Simulation summary

interstitial O₂ molecule in 2:1:2 amorphous In-Ga-Zn oxide (ratio In:Ga:Zn)
functional: HSE06 (relaxed in HSE06)
remark: a learned potential made the glass; not checked against measurements, and a related check on crystals missed
site-to-site σ of the effective U beside voids: 0.40 eV